Simulation summary

crystal; system; method; remark; contribution of layer 5 from the bottom to the conduction band minimum [%]; contribution of layer 6 from the bottom to the conduction band minimum [%]
6L MoSe2 (AbA/BcB/AbA/BcB/AbA/BcB); bottom-up stacking notation, uppercase anions; r2SCAN+rVV10; not checked against measurements; 20; 5
6L WS2 (AbA/BcB/AbA/BcB/AbA/BcB); bottom-up stacking notation, uppercase anions; HSE06 on r2SCAN+rVV10 geometries; not checked against measurements; 50; 0.00